compound  system  theory  remark  result
β-Ga2O3  Ca_{Ga}–In_{Ga} pair, charge +1, spin 1, on the Ga site with 6 O at a mean 2.00 Å and the Ga site with 6 O at a mean 2.00 Å, about C1 symmetry, nucleus: Ga with 4 O at 1.80 to 1.91 Å, 1.91 Å from the atom with the most spin  r2SCAN on HSE06 geometries  the isotropic part lacks core polarization; in a test radical the isotropic part was over 25% off the all-electron value  ⁶⁹Ga isotropic hyperfine coupling -38.7 MHz; dipolar hyperfine coupling T(⁶⁹Ga) (A∥ = A_iso + 2T) 0.80 MHz
α-cristobalite SiO2(101) with 4.9 single silanols per nm²  N atom (in C8H24N4O3Ta; bonded to 2 C and Ta; accepting an H bond from O; N-C 1.46 Å, N-Ta 1.99 Å) of the adsorbed product of the step O-Ta(NMe2)4* + O3 → O-Ta(NMe2)3(NMeCH2-OOOH)* (earlier: Ta(NMe2)5 binds at O-H and loses NMe2 as HNMe2), coverage 0.61 per nm²  r2SCAN+rVV10  the product may have lower forms  H···acceptor distance of the hydrogen bond accepted from O 1.88 Å; z coordinate relative to the highest non-hydrogen atom of the slab without adsorbate 1.9 Å
alpha-Ge  Ga_{Ge}–V_{Ge} pair, at the measured lattice, charge -3, atom: Ge with 1 Ga at 2.42 Å and 3 Ge at 2.44 to 2.47 Å, 2.4 Å from the defect  r²SCAN  -  net Bader charge on Ge in the ground state -0.12 e; change in Ge Bader charge relative to the perfect crystal -0.12 e
amorphous 2:1:2 indium-gallium-zinc oxide  Zn atom (bonded to 4 O; 2.39 Å from the defect) at an O vacancy holding two H (charge +2; as one H on metal and a hydroxyl; the missing O was bonded to 1 In, 1 Ga and 1 Zn; nearest metals Ga at 1.7 Å, In at 2.3 Å, Zn at 2.4 Å, In at 3.3 Å and Zn at 3.4 Å)  LAK on r2SCAN geometries  such values missed their lab check; a learned potential made the glass; the sign means little, as η is near 1  C_Q (e²qQ/h) of ⁶⁷Zn 23.9 MHz